First-principles data

lithium manganese(III) oxide (space group P-1) | r2SCAN+U+rVV10 | density ρ: 3.77 g/cm³ | energy relative to competing phases: 106 meV atom⁻¹ [measured: LiMnO2 (orthorhombic, Pmmn): density 4.2 g/cm³]
LaCu2Sn2 (space group P4/nmm) | r²SCAN | density ρ: 7.78 g/cm³ | energy relative to competing phases: -22 meV atom⁻¹ | atomization energy per atom: 4.15 eV per atom | density of states at the Fermi level: 0.36 per eV per atom
HgNiMnO4 (space group Imma) | PBE | formation energy per atom: -0.98 eV per atom
BaMnSi2O6 (space group P21) | r2SCAN+U | highest magnetic moment on any atom: 4.12 μ_B | saturation magnetic polarisation Js: 0.00 T | FM stabilisation energy against the most favourable competing order: -20.8 meV per magnetic atom
Rb2PdP2 (space group Cmcm) | HSE06 | calculated smallest direct gap: 2.09 eV
ScCrFeSi2 (space group P42/mmc) | PBEsol+DMFT at 600 K with a fixed double counting | relative DMFT spectral weight of the magnetic ions at the poorer gap edge (taken as 0 for no gap or a gap set by a wide band): 0.0 %
lithium niobite (LiNbO2) | r²SCAN | G-modulus: 87 GPa | elastic modulus: 221 GPa
Mo3Ru2B2C2 (space group R3m) | r²SCAN | B0: 308 GPa
Hf4Nb2O13 (space group Ima2) | HSE06 | volume: 10.5 Å³ per atom
NaSr2IO6 (space group P21/c) | r²SCAN | density ρ: 5.14 g/cm³ | energy relative to competing phases: -56 meV atom⁻¹ | atomization energy per atom: 4.28 eV per atom
Tl2VBr4F2 (space group I4/mmm) | r2SCAN+rVV10 | net spin moment: 0.00 μ_B/atom
KNi3ZnAs3 (space group Cmcm), no spin | r2SCAN+rVV10 | volume: 16.6 Å³ per atom